Within r²SCAN, the (010) surface of Zn5SSe2Te2 (Cm) (8.2 Å film) is found to have a valence band maximum below the vacuum level of 5.76 eV.